First-principles data

compound, system, theory, remark, thermodynamic threshold energy at 0 K [eV]
gas-phase dissociative ionization e⁻ + Ru(cod)(CO) → Ru(cod) + CO⁺ + 2 e⁻, "cod: 1,5-cyclooctadiene", B2GP-PLYP-D3(BJ)//ωB97X-D3(BJ), not checked against measurements, 15.95
gas-phase dissociative ionization e⁻ + TiF4(SMe2) → TiF4 + Me2S⁺ + 2 e⁻, -, ωB97M-V//ωB97X-D3(BJ), not checked against measurements, 9.09
the gas-phase dissociative electron attachment e⁻ + Si(OH)(OEt)2 → Si(OEt)2⁻ + OH, -, ωB97M-V//ωB97X-D3(BJ), not checked against measurements, 3.50
the gas-phase ion-pair formation e⁻ + Al(NH3) → Al⁻ + NH3⁺ + e⁻, -, CCSD(T)//ωB97X-D3(BJ), not checked against measurements; a structure keeps a stray imaginary mode, 10.19
gas-phase dissociative ionization e⁻ + AlMe2(OAc) → AlMe(OAc)⁺ + CH3 + 2 e⁻, -, CCSD(T)//ωB97X-D3(BJ), not checked against measurements, 9.70
the gas-phase ion-pair formation e⁻ + Ni(acac)2 → Ni(acac)⁺ + acac⁻ + e⁻, acac: acetylacetonato, B2GP-PLYP-D3(BJ)//ωB97X-D3(BJ), not checked against measurements; a ground state's spin is unsure, 8.15
gas-phase dissociative ionization e⁻ + SiH(vinyl) → Si(vinyl)⁺ + H + 2 e⁻, -, CCSD(T)//ωB97X-D3(BJ), not checked against measurements, 10.04
gas-phase dissociative ionization e⁻ + Zr(MeCp)2(OMe) → Zr(MeCp)(OMe)⁺ + MeCp + 2 e⁻, -, B2GP-PLYP-D3(BJ)//ωB97X-D3(BJ), not checked against measurements, 10.17
ion-pair production in the gas phase (e + MnCl(CO) → CO⁺ + MnCl⁻ + e), -, PBE0-D3(BJ)//ωB97X-D3(BJ), not checked against measurements, 13.51
YCl₂⁻ formation by electron attachment to gas-phase YCl₂Br with loss of a neutral bromine atom, -, B2GP-PLYP-D3(BJ)//ωB97X-D3(BJ), not checked against measurements, 3.09
RuOI⁻ formation by electron attachment to gas-phase RuO₂I with loss of a neutral oxygen atom, -, B2GP-PLYP-D3(BJ)//ωB97X-D3(BJ), not checked against measurements, 3.06
gas-phase dissociative ionization e⁻ + n-C4H10 → nPr + CH3⁺ + 2 e⁻, parent molecule: butane, B2GP-PLYP-D3(BJ)//ωB97X-D3(BJ), this method's mean absolute error is over its lab check's limit, 13.43
C₂H₃F + F⁻ channel of DEA to gaseous CH₂FCHF, "parent molecule: 1,2-difluoroethyl radical", PBE0-D3(BJ)//ωB97X-D3(BJ), not checked against measurements, -1.13
gas-phase dissociative ionization e⁻ + AlMe(OEt) → Al(OEt) + CH3⁺ + 2 e⁻, -, CCSD(T)//ωB97X-D3(BJ), not checked against measurements, 11.14
the gas-phase dissociative ionization e⁻ + SiH2(OSiH3) → SiH(OSiH3) + H⁺ + 2 e⁻, -, r2SCAN-D4//ωB97X-D3(BJ), not checked against measurements, 16.29
gas-phase dissociative electron attachment e⁻ + TiCp(NH2)3 → TiCp(NH2)2⁻ + NH2, -, B2GP-PLYP-D3(BJ)//ωB97X-D3(BJ), not checked against measurements, 3.43